crystal  symmetry  method  result
SnCsSe₃  P1̄  DFT-HSE06  calculated least direct gap 2.21 eV; calculated band gap with spin-orbit coupling 2.06 eV
Na₄TeO₅  P1̄  DFT-HSE06  calculated least direct gap 4.16 eV